- Si–O bond cleavage of Si(CH₂CH₂CF₃)(CH₃)₂–OSiH₃ by HF in aqueous solution (cluster model of a silylated oxide or low-k dielectric film), 3 further explicit waters, etchant at 1 mol/L, associative path: ωB97M-V/C-PCM//B3LYP-D4 (remark: this method missed its lab check; the change with temperature is unreliable) per-bond log10 TST rate (rate in s⁻¹) for 1 M etchant at T = 80 °C -6.7